Simulation summary

| Crystal | Space group | Theory | Formation energy per atom [eV/atom] |
|---|---|---|---|
| Sn2GePb5 | R3m | DFT (PBEsol) | 0.3 |